{"compound": "strontium titanium ruthenium oxide (Sr₂TiRuO₆)", "space_group": "P4/mmm, tetragonal", "system": "-3% (001) biaxial strain", "method": "optB88-vdW", "electronic DOS in a window of about ±0.2 eV centered on the Fermi energy [states/eV per atom]": 0.453, "total energy per atom referenced to zero strain [meV/atom]": 27.52, "mean in-plane stress (negative in compression) [GPa]": -12.35}
{"compound": "ordered In₀.₇₅Ga₀.₂₅Bi", "space_group": "P4̄3m, cubic", "method": "LDA", "electronic DOS in a window of about ±0.2 eV centered on the Fermi energy [states/eV per atom]": 0.098}
{"compound": "α′-CoFe", "method": "r2SCAN+rVV10", "electronic DOS in a window of about ±0.2 eV centered on the Fermi energy [states/eV per atom]": 0.331, "mean Fermi velocity ⟨vF⟩ [10⁵ m/s]": 6.847, "DOS spin polarization near EF [%]": -20.51, "largest local spin magnetic moment μ_spin [μB]": 3.056, "measured": "ordered moment = 2.9 μB (for Fe)"}
{"compound": "AgScSe2", "space_group": "P4/mmm", "method": "LDA", "electronic DOS in a window of about ±0.2 eV centered on the Fermi energy [states/eV per atom]": 0.341}
{"compound": "Ir3Rh", "space_group": "C2/m", "system": "+2.25% shear strain between [100] and [010]", "method": "PBE", "electronic DOS in a window of about ±0.2 eV centered on the Fermi energy [states/eV per atom]": 1.037, "total energy per atom referenced to zero strain [meV/atom]": 3.682, "τ [GPa]": 3.563}
{"compound": "Mo3B", "space_group": "Cmcm", "method": "PBE", "electronic DOS in a window of about ±0.2 eV centered on the Fermi energy [states/eV per atom]": 0.671, "shear modulus (VRH average) [GPa]": 114.0, "aggregate Young's modulus Y (VRH) [GPa]": 300.0, "Voigt-Reuss-Hill Poisson ratio ν_VRH": 0.316, "longitudinal sound velocity vl (polycrystalline) [km/s]": 6.737, "speed of sound (shear waves, polycrystal) [km/s]": 3.491}
{"compound": "TiReS4", "space_group": "P-6m2", "system": "at 2 GPa", "method": "LDA (VWN)", "electronic DOS in a window of about ±0.2 eV centered on the Fermi energy [states/eV per atom]": 0.735}
{"compound": "vanadium nitride (VN)", "space_group": "P6₃/mmc, hexagonal", "system": "initialized in the P63/mmc phase", "method": "LDA", "electronic DOS in a window of about ±0.2 eV centered on the Fermi energy [states/eV per atom]": 0.385}